{"formula": "wet-etch reaction in which liquid water breaks the Si-Si bond of silicon modeled as a Si(OH)3-Si(SiH3)3 cluster", "case": "model with 3 extra explicit waters, reacting associatively in pure water", "xc": "r2SCAN-D4/SMD//B3LYP-D4", "remark": "this method missed its lab check; the change with temperature is unreliable", "log10 of the Eyring rate constant per bond (s⁻¹) in pure water at 80 °C": 2.7, "log10 of the Eyring rate constant per bond (s⁻¹) in pure water at 160 °C": 3.1}
{"formula": "wurtzite AlN", "sg": "P63mc", "case": "Pd on Al's site, charge +1, spin 1, about C3v symmetry, nucleus: Pd with 4 N at 2.00 to 2.05 Å, part of the defect and with the most spin", "xc": "PBEsol on HSE06 geometries", "∫(ρ↑ − ρ↓) dV over the atom's Voronoi cell [electrons]": 0.758}
{"formula": "rhodium (100) surface, bare before adsorption, with 10.5 × 10¹⁴ S atoms/cm² adsorbed", "case": "surface unit cell of 1.15 nm²", "xc": "r2SCAN+rVV10", "remark": "a rebuilt layer, which a real surface needn't reach; its electronic state is in doubt; r2SCAN+rVV10's magnetism here may be an artefact", "mean Bader charge per added sulfur atom bonded to 4 Rh [e]": -0.31, "d_S-Rh (avg.), added S bound to 4 Rh [angstrom]": 2.332}
{"formula": "reaction Ni(CH2CHCH2)(Cp)* → Ni(Cp)* + CH2CHCH2* on Ni-terminated δ-Ni2Si(100) (axes b < a < c) precovered with 13.4 Si per nm²", "case": "1.05 nm² surface supercell", "xc": "harmonic transition-state theory on rev-vdW-DF2", "remark": "this method missed its lab check on clean surfaces' barriers; the surface itself rearranges; may be too fast, as any rise to the separated fragments isn't counted", "decadic logarithm of the forward rate coefficient in s⁻¹ at 200 °C": 12.2, "decadic logarithm of the forward rate coefficient in s⁻¹ at 300 °C": 12.4, "decadic logarithm of the forward rate coefficient in s⁻¹ at 400 °C": 12.6, "log₁₀ of the surface reaction probability per collision from the gas phase at 300 °C": 0.0}
{"formula": "Si0.5Ge0.5(100)-(2×1), with one H on each dimer atom", "case": "Cl atom (in Cl3Zr; bonded to Zr; one of 3 alike) of the adsorbed product of the step Si-H* + ZrCl4 → Si-ZrCl3* + HCl, coverage 0.82 per nm²", "xc": "r2SCAN on r2SCAN+rVV10 geometries", "remark": "one random arrangement of the alloy; the product may have lower forms", "initial-state Bader charge of Cl (no core hole) [e]": -0.61, "net Bader charge of the core-ionized chlorine atom, core-hole charge included [e]": 0.06, "change in adsorbate Bader electron population from the ground state to the core-hole state (overestimates electron transfer)": 0.32, "spread of the Cl 2p3/2 initial-state shifts across like atoms (highest minus lowest) [eV]": 0.06}
{"formula": "t-HfO2 (101) slab in vacuum (P42/nmc, 6 cation layers)", "case": "indexed on a 3.6 × 3.6 × 5.2 Å cell, with 2 H2O taken up on each face, doped with 2 N for O and 1 O vacancy per 45 Å² cell, dopants in the outermost cation layer at the face with the lower vacuum level before doping", "xc": "r2SCAN+rVV10", "remark": "not checked against measurements; the doped film is only metastable", "nitrogen incorporation energy with uptake of NH3 and release of H2O [eV per N]": 1.557}
{"formula": "InAl3P4", "sg": "P-43m", "case": "boron atom occupying a phosphorus lattice site (B_P), alloy with an ordered atomic arrangement", "xc": "r2SCAN with HSE06 band edges", "E_ZPL (hole capture, initial charge -2) [eV]": 1.27, "lattice relaxation energy for hole capture by the -2 charge state [eV]": 0.27, "⟨ħω⟩ (h⁺ capture, initial q = -2) [meV]": 42, "Huang–Rhys factor (lower bound) for hole capture in the -2 charge state": 6.5, "classical hole capture barrier from the configuration coordinate diagram (initial charge -2) [eV]": 0.90, "photoluminescence linewidth at 300 K for recombination of a valence-band hole with the defect in charge state -2 [eV]": 0.31}
{"formula": "Pb2ZrTiO6", "sg": "R3m", "case": "vanadium (V, which isn't a vacancy) on Ti's site", "xc": "r2SCAN", "shortest V–O bond length, q = 0 [angstrom]": 1.74, "Δr(V) from the lattice site, q = 0 [angstrom]": 0.08, "shortest V–O bond length, q = -1 [angstrom]": 1.99, "Δr(V) from the lattice site, q = -1 [angstrom]": 0.07, "shortest V–O bond length, q = -2 [angstrom]": 2.05, "Δr(V) from the lattice site, q = -2 [angstrom]": 0.10}
{"formula": "bare Mo(110)", "case": "C atom (in C10H9Ni; bonded to H, 2 C and Ni; one of 4 alike) of reacted NiCp2 (split into C10H9Ni (on Mo) and H (on Mo)), coverage 0.89 per nm²", "xc": "RPBE ΔSCF on r2SCAN+rVV10 geometries", "remark": "not checked against measurements; other products may be lower", "EB(C 1s) + Φ(adsorbate-free surface) − EB(C 1s of C bonded to 4 H in gas-phase CH4) [eV]": -2.27}
{"formula": "cubic Y2O3", "sg": "Ia-3", "case": "Ca on Y's site next to N on O's site, charge +2, spin 1, on the Y site with 6 O at a mean 2.28 Å, about C1 symmetry, nucleus: N with 1 O at 1.26 Å, 1 Ca at 2.45 Å and 2 Y at 2.67 to 2.70 Å, part of the defect and with the most spin", "xc": "HSE06", "net p-electron spin within the atom's projector augmented-wave sphere [electrons]": 0.865}
{"formula": "initially bare Au(100), after adsorbing 3.0 S per nm²", "case": "reaction S(g) → S(surface), 1.34 nm² cell", "xc": "RPBE//r2SCAN+rVV10", "remark": "r2SCAN+rVV10 missed its lab check", "mean differential reaction energy over the range from zero to this coverage [eV]": -3.19}
{"formula": "amorphous gallium-zinc oxide (2:1 Ga:Zn)", "case": "O atom (bonded to 2 Ga and 1 Zn; 2.80 Å from the defect) at interstitial H (charge -1; as a hydroxyl; nearest metals Ga at 2.4 Å, Zn at 2.5 Å, Ga at 2.7 Å, Zn at 2.8 Å and Ga at 2.9 Å)", "xc": "r2SCAN", "remark": "not checked against measurements; a learned potential made the glass; metals trap two of the electrons; includes a lasting rearrangement of the glass; without the cell's charged background, about 0.2 eV higher per unit of positive charge; with the core hole its sign may differ", "O 1s binding energy shift in the initial-state approximation, relative to the O mean in the pristine film [eV]": -0.28, "ΔEB(O 1s, initial state) with respect to the same site in the defect-free cell [eV]": -0.30}
{"formula": "GaN", "sg": "P6_3mc", "case": "N knock-on, WZ, PKA coordinated by 4 Ga, 192 atoms, 0 K, [0.45 -1 0.55 0.56] recoil, 32° to a PKA→bonded neighbor vector, impact parameter b = 1.0 Å for Ga 1.6 Å downrange, single run, E_PKA = 15.7 eV", "xc": "r2SCAN molecular dynamics", "displacement of the primary knock-on atom from its lattice site at 294.04 fs [angstrom]": 2.17, "displacement of the primary knock-on atom from its lattice site at 439.57 fs [angstrom]": 2.08}
{"formula": "diamond cubic Si", "sg": "Fd-3m", "case": "zinc substitutional neighboring interstitial chromium (Zn_Si–Cr_i), charge 0, spin 2, about Cs symmetry, nucleus: Cr with 1 Zn at 2.45 Å and 9 Si at 2.54 to 2.84 Å, part of the defect and with the most spin", "xc": "r2SCAN on HSE06 geometries", "remark": "not checked against measurements", "⁵³Cr quadrupole coupling constant [MHz]": 11.1}
{"formula": "tetragonal BaTiO3", "sg": "P4mm", "case": "Gd on Ti's site", "xc": "r2SCAN with HSE06 band edges", "remark": "the perfect host is probably unstable at 0 K; this method missed its lab check", "minimum stable charge state [e]": -1}
{"formula": "bare β-Ga2O3(010)", "case": "C atom (in C4F5; bonded to 2 F and C, and to Ga of the surface) of reacted hexafluorobutadiene (split into F (on Ga) and C4F5 (on Ga and O)), coverage 0.73 per nm²", "xc": "r2SCAN+rVV10", "remark": "the surface is metastable, as it has a lower form; other products may be lower", "smallest bond length d(C–F) [angstrom]": 1.36, "longest C-F bond distance [angstrom]": 1.39, "carbon–carbon bond length [angstrom]": 1.57, "carbon–gallium bond distance to the surface [angstrom]": 2.05, "Δz above the uppermost heavy atom of the adsorbate-free surface [angstrom]": 1.5}
{"formula": "subsurface N interstitial at the Si-terminated (112) surface of tetragonal WSi2", "case": "weakest-bound of 4 N_ads per cell (4.8 nm⁻²) taken to its lowest-energy N_sub site ≤ 2.15 Å deep, the rest remaining N_ads", "xc": "rev-vdW-DF2", "vertical position of N above the clean surface's outermost atoms [angstrom]": -1.03, "closest nitrogen–silicon contact distance [angstrom]": 1.76, "closest nitrogen–tungsten contact distance [angstrom]": 2.20, "r(N···N) to the closest other N in the layer [angstrom]": 2.61, "Bader effective charge of N [e]": -1.95}
{"formula": "HfO2:Y (Pca2₁, 6.25% cation-site substitution, 1.56% of O sites vacant for charge balance)", "case": "film orientation (111), biaxial strain +2%, one Hf30Y2O63 SQS, switching path: uniform, via Pbcm, oxygen through the cation planes", "xc": "r2SCAN+rVV10", "remark": "not checked against measurements", "switching barrier Eb [meV per formula unit]": 175.6, "energy of the switched state referenced to the as-built state, dopants staying on the same sites [meV per formula unit]": -2.3, "half of the polarisation reversal 2P_s along the c-axis [μC/cm²]": 70.5, "out-of-plane spontaneous polarization [μC/cm²]": 40.1}
{"formula": "Sb-segregated Mo(110)/Ru(0001) coincidence interface", "case": "area per solute 1.05 nm², surface cell ratio 15:16, relative rotation 24.7°, residual Ru strain 3% / 0.9%", "xc": "PBEsol", "remark": "not checked against measurements; an idealized interface, with no sites tried inside the Ru", "energy change on moving the solute from a substitutional site in bulk Mo to the most stable segregation site [eV]": -0.56}
{"formula": "a free-standing (100) film of 6 cation layers cut from β (C2/m) Ga2O3", "case": "indexed on a 12.2 × 3.0 × 5.8 Å cell, 2×1 cell, bare, doped with 1 Mg for Ga and 1 interstitial H per 35 Å² cell, dopants in the middle layers", "xc": "r2SCAN+rVV10", "remark": "not checked against measurements", "average effective coordination number of Mg": 5.8, "average Mg–ligand distance in the first coordination shell [angstrom]": 2.063, "average Bader effective charge of Mg [e]": 1.69, "shortest d(Mg–H) [angstrom]": 2.86, "mean change in the vectors of bonds distant from the dopant sites [angstrom]": 0.01}
{"formula": "homogeneous gas-phase protolytic reaction between Ta(CH3O)2I3 and CH3OH producing Ta(CH3O)3I2 and HI", "xc": "transition-state theory with Eckart tunneling on r2SCAN-D4//ωB97X-D3(BJ)", "remark": "the same calculation in ωB97M-V missed its lab check on rates; overstated, as the saddle lies below the reactants", "base-10 logarithm of the limiting high-pressure rate constant k∞ in cm³ molecule⁻¹ s⁻¹ at 100 °C": -14.4, "base-10 logarithm of the limiting high-pressure rate constant k∞ in cm³ molecule⁻¹ s⁻¹ at 200 °C": -14.5, "base-10 logarithm of the limiting high-pressure rate constant k∞ in cm³ molecule⁻¹ s⁻¹ at 300 °C": -14.5, "base-10 logarithm of the limiting high-pressure rate constant k∞ in cm³ molecule⁻¹ s⁻¹ at 400 °C": -14.5}
{"formula": "CH3 adsorbed on Al-terminated Al3Ta(110) precovered with 17.9 Ta per nm²", "case": "1.4 nm² surface supercell", "xc": "rev-vdW-DF2", "net charge of the adsorbed species by Bader analysis [e]": -0.57, "adsorbate-induced work function change [eV]": -0.08, "largest harmonic frequency of the adsorbed species [cm^-1]": 2969}
{"formula": "ruthenium (0001) bearing a complete H adlayer in the fcc positions", "case": "N atom (in C12H33HfN4, which has no bond to the surface; bonded to 2 C and Hf; one of 3 alike) of reacted Hf(NEtMe)4 (turned into C12H33HfN4 (with H from the slab, with no bond to the surface)), coverage 0.63 × 10¹⁴ cm⁻²", "xc": "RPBE ΔSCF on r2SCAN+rVV10 geometries", "remark": "not checked against measurements; other products may be lower; the hole is probably overscreened in this small cell", "core-level N 1s binding-energy shift (relative to N bonded to 2 C and Hf in gaseous Hf(NEtMe)4, after adding the adsorbate-free surface's work function) [eV]": 1.10}
{"formula": "carbon at the coincidence-lattice interface of iridium (111) with the nitrogen-terminated (0001) face of WC-type TaN", "case": "one solute per 1.02 nm² of interface, lattice-matched at 16:13 surface cells with a 13.9° twist, mismatch strain of 2.7% and 2.7% taken up by TaN", "xc": "r2SCAN", "remark": "not checked against measurements; an idealized interface, with no sites tried inside the TaN", "impurity segregation energy at the preferred site with respect to an interstitial position in bulk Ir (negative = exothermic) [eV]": -2.02}
{"formula": "cubic GaAs", "case": "interstitial carbon (C_i), spin magnetic moments of 2 and 1 μB in charge states 0 and -1, respectively", "xc": "HISS", "remark": "the spin is unsure; this method missed its lab check", "(-/0) acceptor level above the valence band [eV]": 1.26, "(-/0) acceptor level below the conduction band [eV]": 0.46}
{"formula": "amorphous indium-zinc oxide (1:5 In:Zn)", "case": "O atom (bonded to 4 Zn; 3.86 Å from the defect) at an O vacancy with one H 3.5 Å away (charge -1; as H on metal; the missing O was bonded to 1 In and 3 Zn; the metals nearest to the vacant site are In at 1.6 Å, Zn at 1.9 Å, Zn at 2.6 Å, Zn at 2.6 Å and Zn at 3.0 Å)", "xc": "HSE06 on r2SCAN geometries", "remark": "such values missed their lab check; a learned potential made the glass; metals trap two of the electrons, and in HSE06 such forms are almost never as stable as charge +1; includes a lasting rearrangement of the glass", "¹⁷O C_Q [MHz]": 1.44}
{"formula": "a Si dangling bond (backed by three C) with added OH near the interface of nitrided SiO2 on the polar faces of 4H-SiC", "case": "0.7 Å into the 4H-SiC from interface 1, the Si face, (0001), of 4H-SiC against nitrided SiO2", "xc": "HISS", "remark": "one site in one model; the site was built around H, so may be tight; a lower structure may be missing; its depth differs with its charge; not checked against measurements", "passivation reaction energy (negative if exothermic) exchanging atoms with O2 molecules and H2 molecules (Fermi level at mid-gap of 4H-SiC) [eV]": -5.21, "reaction energy for defect + H2O → passivated defect + 1/2 H2 (negative if exothermic), Fermi level at midgap of 4H-SiC [eV]": -2.45}
{"formula": "aqueous ring-opening hydrolysis of SiF2NH(SiH2NH)3 (a cluster representing silicon nitride) via H3PO4-assisted Si–N cleavage at SiF2-NH", "case": "3 additional explicit water molecules, 1 M etchant, associative mechanism", "xc": "r2SCAN-D4/SMD//B3LYP-D4", "remark": "this method missed its lab check; ωB97M-V's Si-N barriers are far below those from measured etch rates", "Gibbs free energy barrier at 25 °C (largest rise from the reactants or any preceding minimum) [kJ mol⁻¹]": 76.0, "log₁₀(k_TST/s⁻¹) per bond (25 °C, [etchant] = 1 M)": -0.5}
{"formula": "cubic BN (F-43m) containing 2.7×10²¹ cm⁻³ substitutional Sn on B sites (3.12% site fraction)", "case": "periodic dopants in charge state q = 0, undoped lattice parameters from r2SCAN, w/o SOC", "xc": "r2SCAN", "remark": "not checked against measurements", "rigid-band Fermi level above the CBM of the pristine host at the same electron density [eV]": 0.741, "D(EF) for rigid bands of the pure host at matched electron density [per eV per cm³]": 5.8e+21}
{"formula": "α-quartz SiO2", "sg": "P3_221", "case": "rhenium atom occupying a silicon lattice site (Re_Si), charge +1, spin 1, about C2 symmetry, nucleus: O with 2 Si at 1.60 to 1.62 Å, 3.52 Å from the atom with the most spin, mean of 2 alike", "xc": "r2SCAN on HSE06 geometries", "nuclear quadrupole coupling constant of ¹⁷O [MHz]": -5.00, "∫(ρ↑ − ρ↓) dV over the atom's Voronoi cell [electrons]": 0.002}
{"formula": "InGaZnO4 (amorphous, low density, 5.53 g/cm³)", "case": "In atom (bonded to 6 O; 3.59 Å from the defect) at an O vacancy with one H 3.2 Å away (charge -1; as H on metal; the missing O was bonded to 3 In and 1 Ga; the metals nearest to the vacant site are Zn at 1.4 Å, In at 1.8 Å, In at 2.3 Å, Ga at 3.0 Å and Ga at 3.5 Å)", "xc": "r2SCAN", "remark": "not checked against measurements; a learned potential made the glass; metals trap two of the electrons, and in HSE06 such forms are almost never as stable as charge +1; includes a lasting rearrangement of the glass; without the cell's charged background, about 0.2 eV higher per unit of positive charge; with the core hole its sign may differ", "In 1s binding energy shift in the initial-state approximation, relative to the In mean in the pristine film [eV]": -0.27, "ΔEB(In 1s, initial state) with respect to the same site in the defect-free cell [eV]": -0.03}
{"formula": "gas-phase reaction Ni(C5H7O2)2 + NH2 → Ni(CH3C(O)CHC(CH2)O)(C5H7O2) + NH3", "case": "acac: acetylacetonate", "xc": "transition-state theory with Eckart tunneling on PBE0-D3(BJ)//ωB97X-D3(BJ)", "remark": "not checked against measurements; a ground state's spin is unsure", "base-10 logarithm of the limiting high-pressure rate constant k∞ in cm³ molecule⁻¹ s⁻¹ at 100 °C": -15.1, "base-10 logarithm of the limiting high-pressure rate constant k∞ in cm³ molecule⁻¹ s⁻¹ at 200 °C": -14.9, "base-10 logarithm of the limiting high-pressure rate constant k∞ in cm³ molecule⁻¹ s⁻¹ at 300 °C": -14.7, "base-10 logarithm of the limiting high-pressure rate constant k∞ in cm³ molecule⁻¹ s⁻¹ at 400 °C": -14.6}